Simulation summary

Pb2CdSe3 (P-3m1) by RPBE => incompressibility 44 GPa